Calculated properties

| formula | symmetry | case | theory | remark | result |
|---|---|---|---|---|---|
| zirconium disilicide | Cmcm | Ni in solid solution, rich limits from the elemental reference phases or the onset of spontaneous vacancy formation, neglecting secondary compound phases | optB86b-vdW on r2SCAN geometries | the same calculation in r2SCAN missed its lab check | equilibrium activation energy of diffusion by Zr vacancies, from its most stable site (Zr-rich) 10.58 eV; equilibrium activation energy of diffusion by Si vacancies, from its most stable site (Zr-rich) 1.32 eV; equilibrium activation energy of diffusion by Zr vacancies, from its most stable site (Si-rich) 6.43 eV; equilibrium activation energy of diffusion by Si vacancies, from its most stable site (Si-rich) 3.21 eV |
| zirconium diboride | P6/mmm | In in solid solution, rich limits from the elemental reference phases or the onset of spontaneous vacancy formation, neglecting secondary compound phases | optB86b-vdW on r2SCAN geometries | the same calculation in r2SCAN missed its lab check; may not be converged with the cell's size; this route is in doubt | equilibrium activation energy of diffusion by Zr vacancies, from its most stable site (Zr-rich) 11.09 eV; equilibrium activation energy of diffusion by Zr vacancies, from its most stable site (B-rich) 7.26 eV |